Calculated properties

Crystal  Space group  System  Method  Remark  Result  measured
Zr6Ge2N  P-31m  -2% biaxial strain in the (11-20) plane  DFT-PBEsol  -  volume per atom 20 Å^3/atom  -
RhMnNi2Se8  #12  under 1 GPa  r2SCAN+rVV10  not the ground state  a 12.44 Å; b lattice parameter 7.149 Å; c-axis length 5.066 Å; density ρ 6.684 g/cc; mean nearest-neighbour (NN) spacing 2.402 Å; shortest Rh–neighbor distance in the first coordination shell 2.450 Å  -
RuAl2  #225  lattice parameters set to PtAl2 values  DFT (LDA)  -  DOS near E_F (about ±0.2 eV) 0.425 states/eV per atom; avg. Fermi velocity v_F 7.443 10⁵ m/s; G_H 40.82 GPa; polycrystalline Young's modulus (Hill) 108.8 GPa; elastic stiffness constant C11 164.3 GPa; elastic stiffness constant C12 79.79 GPa  -
Cr2BiTe6  #162  AFM stacking of FM (0001) layers  DFT-PBEsol  -  a 7.148 Å; c-axis length 5.567 Å; density ρ 7.271 g/cc; mean nearest-neighbour (NN) spacing 2.741 Å  -
ordered Pt5Se0.5S3.5  #1  -  DFT-HSE06  -  computed band-gap energy 0.0 eV  -
K4Sn4As2SbP  #8  -  DFT-PBEsol  -  volume per atom 31 Å^3/atom  -
TaCoNiAl5  #25  -  DFT-r2SCAN  -  Θ_D (elastic) 503.9 K  -
YAg2Ga2  #139  under 7.5 GPa  DFT-r2SCAN  -  DOS near E_F (about ±0.2 eV) 0.463 states/eV per atom  -
PtAlIn  P4/nmm  +2.25% uniaxial strain along [100]  DFT-HSE06  doubtful  strain energy per atom 1.611 meV/atom  -
Bi4Sn3O12  #139  -  DFT-r2SCAN  doubtful: it includes the strain energy of another functional's geometry  formation energy -1.5 eV atom⁻¹  -
Fe2Ni3Cu  #123  (110) in-plane biaxial strain of +0.75%  DFT-PBEsol  -  magnetic moment per atom 1.1 μ_B/atom  -
HfSnPt3Se10  #156  -  rVV10  -  volume per atom 24 Å^3/atom  -
TaFe  Pm-3m  spins tetrahedral  WC  -  magnetic moment per atom 0.0 μ_B/atom  -
bcc lithium metal  -  -  MACE-MPA-0 (machine-learned potential)  -  incompressibility 17 GPa  bulk modulus = 11.6 GPa (isothermal)
WFe3Si2  P4/mmm  -  vdW-DF2  -  DOS near E_F (about ±0.2 eV) 0.479 states/eV per atom  -
Mg2HgSe2Te  #36  -  LAK  -  effective mass of electrons 0.20 m0  -
CH4N2Se  #113  -  rVV10  -  effective mass of electrons 1.78 m0  -
VCo3B2  #191  -  DFT-PBEsol  -  incompressibility 281 GPa  -
W3Sn  Pm-3n  -  DFT-r2SCAN  -  volume per atom 17 Å^3/atom  -
MoIr2Co  #40  -  DFT-PBEsol  -  DOS near E_F (about ±0.2 eV) 0.780 states/eV per atom; largest local spin magnetic moment μ_spin 0.000 Bohr magnetons  -
Zr2Sn3S6Se4  #156  -  PET-OMat-S+D3(BJ) (machine-learned potential)  -  formation energy -0.9 eV atom⁻¹  -
C20H28Br2O4  #14  under 2 GPa  optB86b-vdW  doubtful  effective mass of electrons 8.09 m0  -
AuZn  #11  -  DFT-HSE06  -  formation energy -0.2 eV atom⁻¹  AuZn (Pm-3m): formation enthalpy = -46.1 kJ/mol (298 K)
Ni2GeSi  P21/m  +1% biaxial strain in the (001) plane  DFT-PBEsol  -  volume per atom 13 Å^3/atom  -